Y2CaTe3 (space group P-3m1), neutral tellurium vacancy defect (next to 6 Y), 24-atom supercell
functional: HSE06
density of states within about 0.4 eV of the Fermi energy: 0.433 states/eV per atom

PdRb2SSe (space group Imm2), neutral palladium vacancy defect, 35-atom supercell
functional: HSE06
max. atomic spin moment ms: 0.325 Bohr magnetons

InCu3(100) slab (space group I4/mmm), thickness t = 7.6 Å
functional: HSE06
density of states within about 0.2 eV of the Fermi energy: 0.300 states/eV per atom

CrMo3 (space group P4/mmm), tungsten incorporated on the molybdenum sublattice (14-fold site), substitution level 1/24
functional: r²SCAN+SOC
substitutional energy: 0.00 eV

A15 IrMo3, rhodium incorporated on the iridium sublattice, substitution level 1/8
functional: r2SCAN
lattice constant a: 4.966 Å
average nearest-neighbor distance at the 12-coordinate dopant site: 2.775 Å
volume change per atom: -0.093 %

Pt3Zn2 (space group P4/mmm)
functional: BEEF-vdW
remark: doubtful: it includes the strain energy of another functional's geometry
E_f: -0.42 eV per atom

GaInSTe (space group R3m), 2D slab, number of layers: 1
functional: optB88-vdW
remark: doubtful
ionisation energy: 6.29 eV

CrInBaF6 (space group P3m1), cadmium incorporated on the indium sublattice, substitution level 1/6
functional: HSE06+SOC
remark: doubtful
calculated largest gap near EF: 1.742 eV

NiCo3Rh2(11-20) slab (space group P3m1), thickness t = 5.1 Å
functional: HSE06
remark: doubtful: it includes the strain energy of another functional's geometry
specific surface energy: 1.90 J m⁻²

AlGa3As2Sb2 (space group Cmm2), neutral gallium on the aluminum site, 32-atom supercell
functional: r²SCAN+D3(BJ)-ATM
calculated largest gap near EF: 0.467 eV
calculated E_gap (HOMO-LUMO): 0.467 eV

VBaF6(11-20) slab (space group R-3m), thickness t = 7.4 Å
functional: PBEsol
work function: 5.49 eV

ZnAuHf4C2(11-20) slab (space group P-6m2), thickness t = 6.5 Å
functional: PET-OMAD-S (machine-learned potential)
specific surface energy: 2.08 J m⁻²